Computed values

| Compound | System | Functional | Proportion of the vibrational mode's kinetic energy localised on the hydrogen of the defect | Tilt of the defect H atom's oscillation direction away from the c-axis [degrees] |
|---|---|---|---|---|
| corundum (alumina) | H–O complex (H_i–O_i), charge +1, C1 symmetry, local vibrational mode: the 2nd highest of 4, a bend or wag of H across its bond to O | DFT (r2SCAN) | 0.98 | 57 |